Formula & Symmetry & System & Method & Result \\
\hline
GeSiC2 & P-6m2 & +0.75% biaxial strain in the (0001) plane & r2SCAN+rVV10 & strain energy Es 3.428 meV atom⁻¹; mean in-plane stress σ∥ (positive = tensile) 4.861 GPa \\
rhombohedral AgAu2Sb & R-3m, no. 166 & at 4.5 GPa & r²SCAN & electronic DOS in a window of about ±0.2 eV centered on the Fermi energy 0.373 states/eV per atom \\
CoNi2AgAl4 & P4/mmm & - & GGA-PBE & electronic DOS in a window of about ±0.2 eV centered on the Fermi energy 0.504 states/eV per atom \\
IrCuAl & F-43m & - & LDA & electronic DOS in a window of about ±0.2 eV centered on the Fermi energy 0.433 states/eV per atom; mean Fermi speed 5.099 10⁵ m/s \\